1. amorphous SiO2 with 4.1 OH/nm², band of the antisymmetric C-H stretch of CH3 bonded to N (the lower in wavenumber of 2 such; 3 modes per cell) at the reacting site before the step O-H* + O-Hf(NEtMe)3* → (O)2Hf(NEtMe)2* + HNEtMe (earlier: Hf(NEtMe)4 binds at O-H and loses NEtMe as HNEtMe), computational cell 1.5 nm² in area: DFT (PBEsol) (remark: not checked against measurements; one small patch, and a learned potential made the glass; rough, from few k-points) IR intensity per cell summed over both in-plane directions 140 km/mol
2. clean Si(001)-2×1, band of the bend of SiH bonded to three Si (2 modes per cell) at the reacting site after the step SiH3Cl(g) → SiH2Cl* + H* (at the two atoms of one dimer (bare Si and bare Si)), 2.4 nm² cell: DFT (PBEsol) (remark: not checked against measurements; the product may have lower forms) infrared intensity I⊥ (per cell, field perpendicular to the surface plane) 0.2 km/mol
3. Ge(100)-2×1 saturated with one OH and one H per dimer (OH groups aligned on one side of the row), band of the bend of OH bonded to Ge (2 modes per cell) at the reacting site after the step O-H* + MoO2Cl2 → O-MoO2Cl* + HCl, computational cell 1.3 nm² in area: DFT (PBEsol) (remark: not checked against measurements; the product may have lower forms; rough, from few k-points) IR intensity per cell summed over both in-plane directions 560 km/mol
4. hydroxylated α-Al2O3(0001), with 15.3 bridging OH per nm², band of the O-H stretch of hydrogen-bonded OH bonded to two Al (2 modes per cell) at the reacting site before the step O-H* + Hf(MeCp)2Me(OMe) → O-Hf(MeCp)2(OMe)* + CH4, 1.4 nm² cell: DFT (PBEsol) (remark: not checked against measurements) infrared intensity I⊥ (per cell, field perpendicular to the surface plane) 0.4 km/mol
5. hydroxylated m-HfO2(-111) with 2.3 terminal and 2.3 bridging OH groups per nm², band of the Hf-O stretch of OH bonded to Hf (mixed with the torsion of OH bonded to Hf; 3 modes per cell), computational cell 1.3 nm² in area: r2SCAN+rVV10 (remark: not checked against measurements) infrared intensity I⊥ (per cell, field perpendicular to the surface plane) 160 km/mol
6. β-Si3N4(0001) with 6.0 NH2/nm² and 6.0 NH/nm², band of the rock of CH3 bonded to N (the 4th highest in wavenumber of 4 such; one mode per cell) at the reacting site after the step N-H* + SiMe3(NMe2) → N-SiMe2(NMe2)* + CH4, computational cell 1.5 nm² in area: DFT (PBEsol) (remark: not checked against measurements; the product may have lower forms) infrared intensity I⊥ (per cell, field perpendicular to the surface plane) 0.1 km/mol
7. clean GaN(0001)-2×2 with Ga adatoms, band of the antisymmetric stretch of H bonded to two Ga (mixed with the symmetric stretch of H bonded to two Ga; one mode per cell) at the reacting site after the step H2(g) → H* + H* (at an adatom and the nearest rest atom (bare Ga and bare Ga)), 1.0 nm² cell: r2SCAN+rVV10 (remark: not checked against measurements; the product may have lower forms) infrared intensity I⊥ (per cell, field perpendicular to the surface plane) 11 km/mol
8. bare ruthenium (0001) substrate, band of the antisymmetric deformation of CH3 bonded to O (2 modes per cell) at the reacting site before the step OMe* + H* → MeOH (earlier: MeOH dissociates at a bond to H), computational cell 1.0 nm² in area: rev-vdW-DF2 (remark: not checked against measurements) infrared intensity I⊥ (per cell, field perpendicular to the surface plane) 0.0 km/mol
9. H-covered 4H-SiC(0001) with bilayer steps, band of the Si-H stretch of SiH bonded to three C (one mode per cell) at the reacting site before the step H* + H* → H2(g) (at an atom of a step's edge and the lower terrace's nearest (C-H and Si-H); with very narrow terraces), 2.6 nm² cell: r2SCAN+rVV10 (remark: not checked against measurements) infrared intensity I⊥ (per cell, field perpendicular to the surface plane) 14 km/mol
10. AlN(10-10), with one NH2 on each top Al and one H on each top N, band of the antisymmetric N-H stretch of weakly hydrogen-bonded NH2 bonded to Al (6 modes per cell), 0.9 nm² cell: DFT (PBEsol) (remark: not checked against measurements; rough, from few k-points) IR intensity per cell summed over both in-plane directions 140 km/mol
11. bare Cu(111), band of the rock of CH2 bonded to C and S (mixed with the rock of CH3 bonded to C; one mode per cell) at the reacting site after the step EtSH → SEt* + H* (EtSH dissociates at a bond to H), 0.9 nm² cell: r2SCAN+rVV10 (remark: not checked against measurements; the product may have lower forms) infrared intensity I⊥ (per cell, field perpendicular to the surface plane) 2.6 km/mol
12. InP(100)-(2×2), ending in P dimers with one H each, band of the P-H stretch of PH bonded to two In and P (4 modes per cell), computational cell 1.4 nm² in area: r2SCAN+rVV10 (remark: not checked against measurements) infrared intensity I⊥ (per cell, field perpendicular to the surface plane) 15 km/mol